trigonal CrLaSeO₆ in P3̄1c by PBE+U => theoretical band gap on the k-point mesh, which may exceed the true gap (0 if below 0.1 eV) 2.10 eV
monoclinic Y₂GeSiO₇ in C2/m, under uniaxial strain of -2% in the [100] direction by PBEsol => m_e* 0.48 m_e
ScTaAl2 in Pmn21, +2% biaxial strain in the (001) plane by LDA (VWN) => theoretical VBM–CBM gap 0.0 eV
monoclinic Sn₃MgO₄ in Pm, pressure: 2 GPa by MACE-MPA-0+D3(BJ) (machine-learned potential) => mean atomic volume 17 Å^3/atom
orthorhombic TiZrO₄ in Cmmm, (100)-plane biaxial strain: +1.6% by PBE => lattice constant a 6.658 Å, b-axis lattice constant 6.888 Å, unit-cell parameter c 3.183 Å, ρ 4.620 g/cm^3, average distance from each atom to its closest neighbor 2.015 Å, minimum distance from Ti to its nearest neighbors 1.971 Å [measured: unstrained TiZrO4 (orthorhombic, Pbcn): density = 5.15 g/cm³ (theoretical density from unit cell)]
orthorhombic Ni₇Pt₂Fe₂Mn in Pmmm, under uniaxial strain of -1% in the [001] direction by PBE => largest Ni–ligand distance in the first coordination shell 2.642 Å, average transverse strain 0.380 %
BaY2Ta2O9 in I4/mmm, at 4 GPa by vdW-DF-cx => direction-averaged hole mass m_h (harmonic mean) 1.348 m_e
CdHgSSe in R3m, at 4 GPa by Stillinger-Weber (force field) (remark: without LO-TO splitting) => highest optical phonon frequency at Γ 376 1/cm